Simulation summary

Ru2Al3 (I4/mmm), La substituting for Al, energetically preferred site among the inequivalent ones; optB86b-vdW on r2SCAN geometries (remark: not checked against measurements); solution energy (against bulk La and bulk Al): 2.97 eV
Nb (Im-3m), Os at a substitutional site; PBEsol on r2SCAN geometries (remark: not checked against measurements); solution energy (against bulk Os): -1.10 eV
NiSi2 (Fm-3m), F in an interstitial position, ground-state configuration, F adjacent to 8 Si and 6 Ni, F2 gas as the F reservoir; r²SCAN (remark: not checked against measurements); solution energy (without zero-point energy): -0.30 eV; solution energy (with zero-point energy): -0.29 eV
Mo3Si (Pm-3n), Ga substituting for Mo; optB86b-vdW on r2SCAN geometries (remark: not checked against measurements); solution energy (against bulk Ga and bulk Mo): 1.76 eV
NbSi2 (P6_222), Cd substituting for Nb; optB86b-vdW on r2SCAN geometries (remark: not checked against measurements); solution energy (against bulk Cd and bulk Nb): 4.22 eV
V2AlC (P6_3/mmc), Ca substituting for vanadium; r²SCAN (remark: not checked against measurements); solution energy (against bulk Ca and bulk V): 3.58 eV
Zr (P6_3/mmc), B in an interstitial position, minimum-energy position, 6 Zr around B, α-B (rhombohedral) as the B source; r2SCAN+rVV10 on rescaled r2SCAN geometries (remark: the same calculation in r2SCAN missed its lab check on heats of solution); solution energy (without zero-point energy): -0.61 eV
VN (P-6m2), Cd substituting for vanadium; r²SCAN (remark: not checked against measurements; a structure wasn't relaxed in its final electronic state); solution energy (against bulk Cd and bulk V): 7.10 eV
Ta2AlC (P63/mmc), Mg on Ta's site; PBEsol on r2SCAN geometries (remark: not checked against measurements); solution energy (against bulk Mg and bulk Ta): 1.69 eV
Ti2CN (I41/amd), Ca on Ti's site, an ordered alloy; RPBE on r2SCAN geometries (remark: not checked against measurements); solution energy (against bulk Ca and bulk Ti): 3.55 eV
Ta2C (P-3m1), Cl in an interstitial position, ground-state site, Cl source gas: Cl2; RPBE on rescaled r2SCAN geometries (remark: not checked against measurements; the lowest interstitial has a host atom off its site, which may take a high barrier to reach; in the undisturbed crystal it would dissolve less, bind to vacancies more strongly and perhaps move faster); solution energy (without zero-point energy): 4.82 eV; solution energy (with zero-point energy from r2SCAN): 4.87 eV
MoP (P-6m2), Sc on Mo's site; optB86b-vdW on r2SCAN geometries (remark: not checked against measurements); solution energy (against bulk Sc and bulk Mo): -0.70 eV